Simulation summary

Compound, Symmetry, Case, Method, "Nearest-neighbour distance dNN of Si (neighbour: B), charge 0 [Å]", Si dopant offset from the lattice site at q = 0 [Å], "Nearest-neighbour distance dNN of Si (neighbour: B), charge -1 [Å]", Si dopant offset from the lattice site at q = -1 [Å]
Al7BN8, Cm, "N-site Si, ordered alloy structure, 2a position with a local environment of 1 B and 3 Al, site–neighbour distances averaging 1.83 Å", HSE06, 1.94, 0.07, 1.96, 0.02